Ca2Ir2In (P4/mbm), (100) surface, 10.3 Å film | PET-OMAD-S (machine-learned potential) | surface energy γ: 1.10 J/m^2
(100)-oriented Ag2Pt surface (P2/m, monoclinic), t_film = 13.8 Å | r2SCAN+SOC | density of states within about 0.2 eV of the Fermi energy: 0.409 states/eV per atom
Sc2GeN (R-3m), neutral Ge-on-N antisite, 28-atom cell | DFT (r2SCAN) | density of states within about 0.4 eV of the Fermi energy: 0.281 states/eV per atom
Al3As2P (P63mc, hexagonal) | DFT-PBEsol | atomic volume: 22.1 A^3/atom
(101)-oriented AgSr2 surface (I4/mcm, tetragonal), t_film = 10.5 Å | hybrid DFT (HSE06) | work function Φ: 2.58 eV
TaZn2 (P63/mmc, hexagonal) | DFT (r2SCAN) | cell parameter a: 5.008 Å | cell parameter along the c axis: 8.036 Å; vs experiment: a = 5.07, c = 8.21 Å (MgZn2 type (C14))
Fe2CoPt3 (P2/m) | EAM (force field) (remark: without LO-TO splitting) | highest optical phonon frequency at Γ: 239 cm-1
AgAl2Te4 (P-42m, tetragonal), neutral Te interstitial, 28-atom cell, chemical potentials of the pure elements | r2SCAN+SOC (remark: doubtful: it includes the strain energy of another functional's geometry) | formation enthalpy: 0.87 eV
Mg2PN3 (Cmc21), Sb substituting for P, 1 in 12 | DFT (r2SCAN) | cell parameter a: 9.770 Å | b lattice parameter: 5.672 Å | cell parameter along the c axis: 4.768 Å | average nearest-neighbor distance at the 4-coordinate dopant site: 1.942 Å | relative change in mean atomic volume: 2.123 %
O8W2Zr (P-3m1, trigonal), two-dimensional crystal, 1 monolayer | SevenNet-l3i5+D3(BJ) (machine-learned potential) | cleavage energy Ecl: 0.51 J/m^2
Cd4MgO5 (I-4, tetragonal), O-site N (next to 4 Cd), on 1 of 20 sublattice sites | PBEsol+SOC | M_tot per cell: 1.07 μ_B | largest on-site spin moment: 0.409 μ_B | magnitude of the largest atomic orbital magnetic moment: 0.057 μ_B
Mg2S4SeZn3 (I-4m2, tetragonal) | hybrid DFT (HSE06) | atomic volume: 21.7 A^3/atom
Fe2Pb3V (Cmmm, orthorhombic) | DFT-PBEsol | total magnetic moment per atom: 0.83 Bohr magnetons per atom
NiSb4SnZr10 (C2, monoclinic), neutral Ni-on-Zr antisite (6-fold site), 32-atom cell, chemical potentials of the pure elements | PET-OMat-S (machine-learned potential) | formation enthalpy: 1.01 eV
Au3GeSc4 (R-3m, rhombohedral) | DFT (r2SCAN) | cell parameter a: 4.754 Å | cell parameter along the c axis: 23.71 Å | ρ: 9.056 g/cm3 | mean nearest-neighbour distance: 2.856 Å | min. internuclear distance: 2.798 Å
PtSeTe (C2/m, monoclinic), Pt-site Ga (next to 6 Se), on 1 of 12 sublattice sites | r2SCAN+D3(BJ)-ATM | density of states within about 0.4 eV of the Fermi energy: 0.251 states/eV per atom